First-principles data

Q: What does r2SCAN give for Rh5ZnGa6 (space group Immm)?
A: The bare intraband plasma frequency ħω_p is 4.63 eV, the lowest bare plasma energy over all polarisations is 3.14 eV, the lowest plasmon energy is 16.88 eV, the solar absorptance of an opaque sample is 45 %, the T_vis of a 10 nm film is 30 % and the width of the hyperbolic region is 0.00 eV.

Task: estimate the r2SCAN result for aluminate sodalite Ca4Al6O12Te.
Answer: E(VB) − E(VB−1) 0.00 eV

Task: estimate the r2SCAN result for Sr2Zn2Sn (space group C2/m).
Answer: average interband dielectric loss factor ε″ over the 800–2500 nm band 26

Q: What does r2SCAN+rVV10 give for MgAlC (space group R-3m)?
A: The interband ε_2 at 3 eV is 7.3 and the interband ε_2 at 5 eV is 5.4.

Q: What does r2SCAN+SOC give for K4Zr5O12 (space group P-3m1)?
A: The VB spin splitting is 0.00 meV, the spin-splitting coefficient α_VB is 0.00 eV Å, the spin-orbit-induced spin splitting in the conduction band is 0.00 meV and the linear spin-splitting coefficient of the conduction band is 0.00 eV Å.

Task: estimate the r2SCAN result for La2Ru2Ga2B (space group C2/m).
Answer: color coordinate L* 74, a* value 0.00, b* 0.00 and CIE 1976 a,b chroma 0.00

Q: What does r2SCAN give for CaMg14Zr (space group P4/mmm)?
A: The interband ε_2 at 3 eV is 7.1 and the interband ε_2 at 5 eV is 1.4.

Experiment gives NbSe3 (P21/m) a Young's modulus of 250 GPa (298 K, along chain axis, vibrating reed). Experiment gives NbSe3 (monoclinic, Pm) a density of 6.406 g/cm³.
Task: estimate the r2SCAN+rVV10 result for NbSe3 (space group P2_1/m).
Answer: shear modulus μ 27.1 GPa, Young's modulus 67.7 GPa, transverse contraction ratio 0.25, crystallographic density D_x 6.30 g/cc, bulk modulus −V(∂P/∂V) 40.8 GPa and universal anisotropic index 2.3

Task: estimate the r2SCAN+rVV10 result for C12H34Cl2N2O2 (space group P-1).
Answer: average volume per atom 8.2 Å³/atom

Task: estimate the r2SCAN result for MgPd2Cu (space group I4/mmm).
Answer: resistivity × MFP, worst axis 16.7 ×10⁻¹⁶ Ω m²

Task: estimate the r2SCAN result for Ba2CuZn3 (space group Fmmm).
Answer: average volume per atom 27.3 Å³/atom

Q: What does r2SCAN give for Ti4ZnInO2 (space group P-6m2)?
A: The color coordinate L* is 80, the a* value is -1, the b* is 4 and the CIE 1976 a,b chroma is 4.